First-principles data

Task: estimate the r2SCAN result for YSc2Rh9 (No. 166).
Answer: L* value 84, a* value 2, b* value 0.00 and CIE 1976 a,b chroma 2